Simulation summary

Q: What does PW6B95-D3(BJ)//ωB97X-D3(BJ) give for the product complex of the gas-phase abstraction Rh(MeCp)(chd) + O → Rh(cyclo[C(CH2)CHCHCHCH])(chd) + OH (triplet; chd: 1,3-cyclohexadiene) (remark: not checked against measurements)?
A: The enthalpy relative to the separated reactants at 298 K is -193.3 kJ/mol.

Q: What does rev-vdW-DF2 give for SiH2I2 on the CH3O-modified NbSi2(10-12) slab (silicon termination, initial CH3O surface density 7.8 per nm²) (simulation cell of 1.53 nm² in the surface plane) (remark: the surface itself rearranges; it may split as it lands)?
A: The intra-adsorbate I–Si bond length is 2.46 Å and the intra-adsorbate Si–H bond length is 1.49 Å.

Task: estimate the harmonic transition-state theory on optB88-vdW//rev-vdW-DF2 result for the reaction Ir(CH2CHCHCH2)(Cp)* → Ir(Cp)* + CH2CHCHCH2* on Ir(211) precovered with 1.6 (Cp) per nm² (1.82 nm² cell) (remark: the same calculation in rev-vdW-DF2 missed its lab check on clean surfaces' barriers; the barrier may be too high, as the path starts above the reactants' lowest state; may be too fast, as any rise to the separated fragments isn't counted).
Answer: base-10 logarithm of the forward reaction rate constant in s⁻¹ at 200 °C 4.5, base-10 logarithm of the forward reaction rate constant in s⁻¹ at 300 °C 5.9, base-10 logarithm of the forward reaction rate constant in s⁻¹ at 400 °C 6.9 and base-10 logarithm of the reaction probability per incident gas molecule at 300 °C, if not blocked by the layer 0.0

Q: What does r²SCAN on r²SCAN+rVV10 geometries give for the reaction Si-O + H2S → Si-SH + H-O of one molecule with one Si-O bond in HfSiO4 with an amorphous structure (one site chosen for a low-lying TS, bond length 1.63 Å, attacked Si neighbors: 4 O, leaving O neighbors: 1 Si + 1 Hf, Si–O–Hf angle: 121°) (remark: barely checked against measurements; a learned potential made the glass; other bonds change too; probably about 0.2 eV too low, to judge by coupled cluster on molecules; the search is unsure in glasses with a metal; the highest of 2 saddles; includes the molecule's move from another atom, where it may react more easily)?
A: The transition-state energy above the molecule's lowest state beside the bond is 1.61 eV.

Q: What does rev-vdW-DF2 on r²SCAN+rVV10 geometries give for the reaction Si-O + HF → Si-F + H-O of one molecule with one Si-O bond in La2Si2O7 with an amorphous structure (Si–O scission at a site chosen as representative, 1.61 Å bond, target Si bound to 4 O, leaving-group O shared by 1 Si and 3 La at 94°, 96° and 145° to the cleaved bond) (remark: not checked against measurements; a learned potential made the glass; other bonds change too; the search is unsure in glasses with a metal)?
A: The energy of the pre-reaction complex relative to the gas-phase molecule and the bare glass is -0.46 eV.

Q: What does r²SCAN with semicore states give for an O atom (bonded to 1 Ga and 2 Zn at 1.83 to 1.93 Å) in amorphous ternary oxide containing gallium and zinc in a mole ratio of 1 to 2 (defect-free, melt-quenched sample 3) (remark: such values missed their lab check; a learned potential made the glass)?
A: The ¹⁷O NMR quadrupolar coupling parameter C_Q is 4.55 MHz.

Q: What does RPBE on rescaled r²SCAN geometries give for a freestanding 0.71-nm-thick (0001)-oriented thin film of hexagonal WC (tungsten carbide) in P-6m2 (5 atomic planes, W termination on each side, ordered F adsorption on the top surface at 6.8 atoms nm⁻², [11-20] transport at 300 K) (remark: not checked against measurements)?
A: The ballistic Landauer conductance per unit width at μ − EF = -0.2 eV is 4.45 G₀/nm, the ballistic Landauer conductance per unit width at μ − EF = -0.1 eV is 4.65 G₀/nm, the ballistic Landauer conductance per unit width at μ − EF = +0.1 eV is 4.91 G₀/nm and the ballistic Landauer conductance per unit width at μ − EF = +0.2 eV is 4.10 G₀/nm.

Task: estimate the PBEsol on HSE06 geometries result for the Ti-F pair (Ti_Hf–F_i) in monoclinic hafnium oxide (charge -2, spin 1/2, about C1 symmetry, nucleus: O with 1 Ti at 1.97 Å and 2 Hf at 2.05 to 2.08 Å, 1.97 Å from the atom with the most spin).
Answer: ¹⁷O isotropic hyperfine coupling constant 3.70 MHz, ¹⁷O anisotropic hfi parameter (A∥ − a)/2 -0.44 MHz, nuclear quadrupole coupling constant of ¹⁷O -1.13 MHz and ∫(ρ↑ − ρ↓) dV over the atom's Voronoi cell -0.001 electrons

Q: What does CCSD(T)//ωB97X-D3(BJ) give for the gas-phase dissociative ionization e⁻ + Ni(EtCp)H → NiH + EtCp⁺ + 2 e⁻ (remark: not checked against measurements; a ground state's spin is unsure)?
A: The thermodynamic energy threshold E_thr at 0 K is 11.16 eV.

Task: estimate the CCSD(T)//ωB97X-D3(BJ) result for the gas-phase dissociative electron attachment e⁻ + ZnCpMe → ZnMe + Cp⁻ (remark: not checked against measurements).
Answer: thermodynamic energy threshold E_thr at 0 K 1.58 eV

Task: estimate the optB86b-vdW on r²SCAN geometries result for vacancy-mediated migration of La in cubic RuSi (ruthenium monosilicide) in Pm-3m (substituting for Ru, as a complex with a vacant Ru site) (remark: not checked against measurements; a lower resting form in this method isn't counted; an upper bound; activation energies built on it missed their lab check).
Answer: activation energy for migration in three dimensions 3.07 eV and energy of the highest solute–vacancy exchange transition state above the lowest-energy solute–vacancy pair 0.55 eV

Task: estimate the RPBE ΔSCF on r²SCAN+rVV10 geometries result for a C atom (bonded to H, 2 C and Ru, and to Ru of the surface; one of 2 alike) of intact adsorbed Ru(EtCp)2 on bare (0001)-oriented ruthenium surface (surface coverage 0.99 nm⁻²) (remark: not checked against measurements; at best metastable, as a reacted form is lower).
Answer: core-level C 1s binding-energy shift (relative to C bonded to H, 2 C and Ru in gaseous Ru(EtCp)2, a mean over 2 such atoms, after adding the adsorbate-free surface's work function) 0.02 eV

Task: estimate the r²SCAN+rVV10 result for PH3 on β-Si3N4(0001) with 6.0 Cl and 6.0 NH per nm² (associative (non-dissociative) adsorption at 0.67 nm⁻²) (remark: not checked against measurements).
Answer: adsorption energy, defined as E(adsorbate/surface) − E(surface) − E(free adsorbate) -0.15 eV

Task: estimate the r2SCAN result for interstitial B paired with Ag substituting for Cu in cubic Cu (copper) in Fm-3m (cell with 108 lattice sites, defect–defect distance 4.07 Å, 1 bridging host atom, B 6-fold coordinated to Cu).
Answer: closest B-Cu contact 1.93 Å

Q: What does r2SCAN give for Mg_Ga at the Ga core of the 90° Shockley partial dislocation in cubic GaSb (gallium antimonide) in F-43m (Burgers vector 1/6⟨112⟩, line along ⟨110⟩, glide plane (111), core structure: glide set, with the double-period reconstruction, one defect per 17.3 Å of line) (remark: not checked against measurements; includes the potential of a charged line, which depends on the cell)?
A: The (0/-1) transition level above the bulk valence band maximum for the defect at the dislocation core is 0.11 eV.

Task: estimate the harmonic transition-state theory on rev-vdW-DF2 result for the reaction AlH3(N(CH3)3)* → AlH2(N(CH3)3)* + H* on Al-terminated Al3Ta(110) precovered with 3.6 N(CH3)2 per nm² (simulation cell of 1.4 nm² in the surface plane) (remark: this method missed its lab check on clean surfaces' barriers; the layer rearranges into a higher form than its reference, and a lower one may exist; any barrier to entering the layer is left out; only an estimate, as no saddle converged; may be too fast, as any rise to the separated fragments isn't counted).
Answer: base-10 logarithm of the reaction probability per incident gas molecule at 300 °C, if not blocked by the layer -1.4

Q: What does G0W0 from r²SCAN + r²SCAN+rVV10 relaxation energies give for Pt in an interstitial position in AlSb (aluminum antimonide) (remark: a lower state may be missing; spin-orbit coupling matters here, and is left out; less sure for a partly filled d or f shell; a charge may not be stable; not converged with the cell's size; not checked against measurements)?
A: The ε(0/2-) − Ev is 1.58 eV.

Task: estimate the harmonic transition-state theory on r²SCAN+rVV10//rev-vdW-DF2 result for the reaction Co(acac)3* + H* → Co(acac)2* + Hacac* on Al/Co-terminated CoAl(110) (Hacac: acetylacetone (enol), acac: acetylacetonate) (remark: the same calculation in rev-vdW-DF2 missed its lab check on barriers; the energy of spin polarization is rev-vdW-DF2's; the program warned about an electronic state; may be too high, as its change with spin is borrowed; DFT didn't follow the whole path; the slab's lower magnetic state isn't used).
Answer: log₁₀(k_−1/s⁻¹), reverse step, per site with θ = 1 for each reacting adsorbate, T = 300 °C -8.4

Q: What does HSE06 ΔSCF on r²SCAN+rVV10 geometries give for a surface Si atom (bonded to 4 O, and to N of the adsorbate; 3.1 Å below the adsorbate-free surface's top heavy atom) beside intact adsorbed BuNH2 on amorphous SiO2 with 4.1 F per nm² (coverage 0.69 per nm²) (remark: its lab check passed, but had no case like this; one small patch, and a learned potential made the glass; the surface is metastable, as it has a lower form)?
A: The Si 2p3/2 core ionization energy (relative to the vacuum level of the surface with no adsorbate, calibrated using one experimental peak) is 109.37 eV and the Si 2p3/2 binding energy shift relative to the substrate peak is -0.20 eV.

Q: What does ωB97M-V/SMD//B3LYP-D4 give for the aqueous oxidation of the Ge-Ge bond of Ge(GeH3)3-GeH3 (a cluster model of germanium) by H2O2 with NH3 (3 further explicit waters, etchant at 1 mol/L, its parts already together, one-step oxidation) (remark: this method missed its lab check; probably too high, as this functional overestimates saddles with a long O-O bond)?
A: The electronic energy of the transition state relative to the separated reactants (2 Ge-O bonds form, Ge-Ge breaks, O-O breaks and H transfer) is 76.3 kJ/mol.

Q: What does rev-vdW-DF2 give for an adsorbed Cl atom on Al3Ti(110) with Al termination (1.4 Cl/nm², most stable site)?
A: The maximum host-atom displacement Δr_max is 0.08 Å and the host-lattice distortion energy E_dist is 0.06 eV.

Q: What does HSE06 give for V_O–H complex near the a-La2O3/a-SiO2 interface (within non-crystalline La2O3, 1.8 Å from interface no. 1) (remark: one site in one model)?
A: The total spin magnetic moment (q = 0) is 1 μB, the H–La bond length, the shortest bond of the H atom, in charge state 0 is 2.453 Å, the IAO charge of the H atom, charge state 0 is -0.34 e and the largest atomic Hirshfeld spin population, on La, charge state 0 is 0.17 μB.

Task: estimate the DLPNO-CCSD(T)/CBS//B3LYP-D4 plus ωB97M-V/SMD solvation with no outer waters and a literature proton hydration energy result for the aqueous equilibrium [Te(HPO4)(OH)5]⁻ ⇌ [Te(PO4)(OH)5]²⁻ + H⁺ (ligand, in any protonation state: phosphate) (remark: the same calculation in ωB97M-V/SMD missed its lab check; the method's mean absolute error on like measurements is 4.4 log units).
Answer: ionisation constant pKa at 25 °C 8.6

Task: estimate the r²SCAN-D4/SMD//B3LYP-D4 result for Ge-Si bond oxidation by H2O2 + HCl in water (SiGe, cluster model Ge(SiH3)2(OH)-SiH3) (3 more explicit waters, c(etchant) = 1 mol/L, etchant preassembled, oxidation in multiple steps) (remark: this method missed its lab check; the change with temperature is unreliable; ωB97M-V's barriers for Ge and SiGe are far above those from measured etch rates).
Answer: log10(k_Eyring/s⁻¹) per bond at 80 °C with 1 mol/L pre-associated etchant 1.1